Simulation summary

* W2S2TeSe (Imm2): MS-PBEl (remark: doubtful: it includes the strain energy of another functional's geometry) mixing energy relative to WSSe and WSTe in the P-6m2 structure -2.655 meV/atom